DFT results

crystal & symmetry & system & functional & remark & result \\
\hline
Cu$_{2}$CdSnSe$_{3}$Te & P1 & niobium atom occupying a tin lattice site, site fraction 1/5 & vdW-DF2 & doubtful: the moment doesn't fit the electron count, so bands are partly filled on this k-mesh & total magnetic moment per cell 0.741 Bohr magnetons; largest atomic spin magnetic moment 0.562 Bohr magnetons \\
monoclinic gadolinium niobate & - & tantalum atom occupying a niobium lattice site, site fraction 1/4 & r2SCAN meta-GGA & - & total magnetic moment per cell 28 Bohr magnetons; largest atomic spin magnetic moment 6.750 Bohr magnetons \\
Li$_{2}$CaHfF$_{8}$ & I$\bar{4}$ & selenium atom occupying a fluorine lattice site (next to 1 Hf and 1 Li), site fraction 1/32 & MS-PBEl & - & total magnetic moment per cell 1 Bohr magnetons; largest atomic spin magnetic moment 0.528 Bohr magnetons \\
Li6NCl3 & P-3m1 & neutral Cl-on-N antisite, 40-atom cell & DFT (PBEsol) & doubtful: the moment doesn't fit the electron count, so bands are partly filled on this k-mesh & total magnetic moment per cell 1.222 Bohr magnetons; largest atomic spin magnetic moment 0.015 Bohr magnetons \\
CuBC4N4 & P-43m & Co substituting for Cu, 1 in 4 & DFT (PBEsol) & - & total magnetic moment per cell 2 Bohr magnetons; largest atomic spin magnetic moment 1.715 Bohr magnetons \\
ordered InTe$_{0.25}$S$_{0.75}$ & Pm & germanium atom occupying an indium lattice site (site 3 of 4), x_Ge = 6.25% & DFT-LDA & doubtful: the moment doesn't fit the electron count, so bands are partly filled on this k-mesh & total magnetic moment per cell 0.677 Bohr magnetons; largest atomic spin magnetic moment 0.077 Bohr magnetons \\
gold(III) phosphate (AuPO$_{4}$) & C2/c & tin atom occupying a gold lattice site, site fraction 1/6 & r2SCAN meta-GGA & - & total magnetic moment per cell 1 Bohr magnetons; largest atomic spin magnetic moment 0.514 Bohr magnetons \\
Sc2CrSbO8 & Cmmm & neutral Li interstitial, 24-atom cell & r2SCAN meta-GGA & - & total magnetic moment per cell 3 Bohr magnetons; largest atomic spin magnetic moment 1.429 Bohr magnetons \\
Rb$_{2}$Mn$_{3}$Se$_{4}$ & Ibam & neutral vacancy on the selenium sublattice, cell size N$_{atoms}$ = 36 & DFT (PBEsol) & not the ground state & total magnetic moment per cell 58 Bohr magnetons; largest atomic spin magnetic moment 4.287 Bohr magnetons \\
Cu$_{2}$Te$_{2}$O$_{5}$Cl$_{2}$ & P$\bar{4}$ & sulfur atom occupying a chlorine lattice site, site fraction 1/8 & DFT (PBEsol) & not the ground state & total magnetic moment per cell 7 Bohr magnetons; largest atomic spin magnetic moment 0.580 Bohr magnetons \\
ZrSnS$_{3}$Se & P3m1 & tantalum atom occupying a zirconium lattice site (site 2 of 2), site fraction 1/6 & mBEEF & doubtful: the moment doesn't fit the electron count, so bands are partly filled on this k-mesh & total magnetic moment per cell 0.606 Bohr magnetons; largest atomic spin magnetic moment 0.248 Bohr magnetons \\
delafossite YCuO2 & R-3m & Rh substituting for Cu, 25% Rh & vdW-DF-cx & - & total magnetic moment per cell 2 Bohr magnetons \\